Relaxed structures from a DFT study of P on Te's site next to a vacancy of Te in CdTe (F-43m)

They can include metastable forms, forms that only their symmetry keeps from distorting, and reference structures, such as a clean host or a free molecule. Many lattices were held, and may come from another functional. Learned potentials proposed many of the starting structures, and made any amorphous part.

A supercell with the defect (108 Cd, 1 P and 106 Te atoms, charge +1), relaxed in r2SCAN:
215
Lattice="0 0 19.6721 0 19.6724 0 -19.6724 0 0" pbc="T T T"
Cd -19.67 -0.001 0.019
Cd -13.131 0.007 0.016
Cd -6.571 0.02 0.031
Cd -16.397 3.281 0.003
Cd -9.84 3.284 0.002
Cd -3.268 3.282 0.015
Cd -19.67 6.555 0.006
Cd -13.118 6.56 0.003
Cd -6.561 6.569 0.012
Cd -16.394 9.835 0.001
Cd -9.839 9.837 0.003
Cd -3.263 9.83 0.017
Cd -19.667 13.112 0.003
Cd -13.116 13.113 0.001
Cd -6.555 13.112 0.015
Cd -16.387 16.386 0.013
Cd -9.836 16.393 0.017
Cd -3.248 16.381 0.036
Te -18.033 1.644 1.644
Te -11.474 1.643 1.639
Te -4.91 1.644 1.646
Te -14.754 4.919 1.639
Te -8.198 4.92 1.639
Te -18.033 8.198 1.64
Te -11.475 8.197 1.64
Te -4.911 8.194 1.645
Te -14.753 11.474 1.638
Te -8.198 11.475 1.643
Te -1.638 11.487 1.648
Te -4.913 14.749 1.645
Te -18.033 14.75 1.64
Te -11.475 14.75 1.643
Te -14.763 18.037 1.648
Te -1.626 4.909 1.652
Te -8.191 18.027 1.653
Te -1.628 18.034 1.657
Cd -16.409 0 3.293
Cd -9.835 0.005 3.275
Cd -3.261 0.021 3.295
Cd -13.119 3.281 3.281
Cd -6.556 3.285 3.274
Cd -0.007 3.254 3.309
Cd -16.396 6.556 3.281
Cd -9.839 6.559 3.281
Cd -3.267 6.556 3.28
Cd -19.668 9.841 3.281
Cd -13.116 9.835 3.279
Cd -6.557 9.83 3.275
Cd -16.394 13.11 3.279
Cd -9.835 13.115 3.285
Cd -3.256 13.141 3.301
Cd -19.661 16.38 3.302
Cd -13.129 16.387 3.272
Cd -6.539 16.391 3.29
Te -14.759 1.644 4.917
Te -8.19 1.639 4.918
Te -18.033 4.915 4.918
Te -11.473 4.917 4.921
Te -4.916 4.918 4.914
Te -14.755 8.198 4.918
Te -8.195 8.197 4.92
Te -1.632 8.195 4.919
Te -18.038 11.483 4.923
Te -11.473 11.475 4.919
Te -4.9 11.463 4.902
Te -14.755 14.75 4.919
Te -8.189 14.757 4.926
Te -18.041 18.038 4.926
Te -11.493 18.046 4.901
Te -4.874 18.01 4.92
Te -1.605 1.595 4.961
Te -1.66 14.794 4.953
Cd -6.491 0.008 6.491
Cd -3.269 3.27 6.52
Cd -6.552 6.557 6.549
Cd -6.517 13.106 6.526
Cd -19.663 13.154 6.547
Cd -16.417 16.38 6.545
Cd -9.87 16.402 6.516
Cd -13.135 -0.001 6.555
Cd -16.424 3.254 6.563
Cd -9.833 3.279 6.552
Cd 0.001 6.547 6.556
Cd -13.122 6.555 6.555
Cd -16.397 9.841 6.552
Cd -9.831 9.843 6.555
Cd -3.261 9.84 6.557
Cd -13.117 13.112 6.551
Cd -3.08 16.626 6.665
Cd -0.121 19.463 6.678
Te -4.823 14.77 8.129
P -1.586 18.003 8.145
Te -18.075 1.596 8.163
Te -11.48 1.642 8.19
Te -4.898 1.62 8.209
Te -14.767 4.91 8.184
Te -8.186 4.91 8.196
Te -1.636 4.899 8.193
Te -18.034 8.195 8.19
Te -11.474 8.2 8.19
Te -4.912 8.198 8.186
Te -14.763 11.487 8.195
Te -8.182 11.495 8.189
Te -1.634 11.494 8.191
Te -18.068 14.794 8.217
Te -11.469 14.758 8.194
Te -14.771 18.034 8.186
Te -8.216 18.084 8.155
Cd -2.742 0.169 9.301
Cd -6.939 15.974 9.407
Cd -0.106 16.624 9.638
Cd -16.41 0.022 9.818
Cd -19.636 3.27 9.826
Cd -13.131 3.282 9.824
Cd -6.502 3.319 9.825
Cd -16.395 6.556 9.824
Cd -9.835 6.561 9.823
Cd -3.251 6.57 9.808
Cd -13.132 9.831 9.82
Cd -6.569 9.82 9.812
Cd 0 9.84 9.818
Cd -16.416 13.14 9.813
Cd -9.876 13.074 9.83
Cd -13.151 16.382 9.805
Cd -9.902 19.65 9.84
Cd -3.294 13.09 9.85
Te -8.232 1.68 11.423
Te -1.571 14.769 11.38
Te -18.033 18.011 11.431
Te -14.761 1.644 11.468
Te -1.651 1.62 11.456
Te -18.029 4.918 11.473
Te -11.496 4.937 11.457
Te -4.915 4.959 11.471
Te -14.76 8.195 11.469
Te -8.201 8.199 11.47
Te -1.629 8.197 11.469
Te -4.909 11.439 11.467
Te -18.017 11.463 11.457
Te -11.494 11.459 11.481
Te -14.76 14.749 11.47
Te -8.225 14.724 11.513
Te -11.524 18.034 11.47
Cd -19.606 0.008 13.048
Cd -13.147 0.02 13.127
Cd -16.39 3.285 13.113
Cd -9.882 3.325 13.108
Cd -3.27 3.319 13.059
Cd -19.665 6.557 13.108
Cd -13.128 6.569 13.118
Cd -6.57 6.578 13.126
Cd -16.391 9.831 13.115
Cd -9.843 9.829 13.115
Cd -3.255 9.82 13.125
Cd -6.538 13.045 13.095
Cd -19.641 13.105 13.075
Cd -13.13 13.113 13.112
Cd -16.405 16.391 13.096
Cd -9.909 16.408 13.093
Cd -6.973 0.421 13.528
Cd -2.848 15.972 13.497
Te -18.033 1.638 14.748
Te -1.639 4.91 14.743
Te -1.631 11.495 14.739
Te -18.04 14.757 14.746
Te -14.767 18.027 14.748
Te -11.471 1.639 14.751
Te -4.866 1.678 14.788
Te -14.754 4.919 14.756
Te -8.195 4.913 14.752
Te -18.035 8.196 14.752
Te -11.476 8.195 14.756
Te -4.913 8.198 14.758
Te -14.758 11.475 14.756
Te -8.199 11.472 14.756
Te -4.955 14.723 14.784
Te -11.481 14.751 14.755
Te -8.234 17.987 14.792
Te -1.597 18.083 14.773
Cd -16.391 0.004 16.392
Cd -9.884 0 16.441
Cd -19.668 3.279 16.389
Cd -13.117 3.284 16.397
Cd -6.551 3.324 16.437
Cd -16.396 6.559 16.395
Cd -9.84 6.557 16.397
Cd -3.267 6.561 16.392
Cd -19.67 9.842 16.388
Cd -13.118 9.837 16.395
Cd -6.558 9.829 16.399
Cd -16.4 13.115 16.392
Cd -9.84 13.113 16.396
Cd -3.273 13.073 16.434
Cd -19.631 16.401 16.427
Cd -13.132 16.392 16.392
Cd -6.535 16.407 16.465
Cd -3.284 19.649 16.457
Te -14.754 1.642 18.031
Te -8.194 1.639 18.028
Te -1.633 1.641 18.036
Te -18.036 4.916 18.03
Te -11.476 4.918 18.033
Te -14.755 8.197 18.032
Te -8.199 8.195 18.034
Te -1.632 8.199 18.031
Te -18.033 11.475 18.031
Te -11.474 11.476 18.031
Te -14.758 14.75 18.032
Te -8.198 14.75 18.038
Te -1.636 14.757 18.026
Te -4.901 4.937 18.053
Te -4.924 11.459 18.052
Te -18.016 18.045 18.05
Te -11.497 18.019 18.054
Te -4.913 18.033 18.081
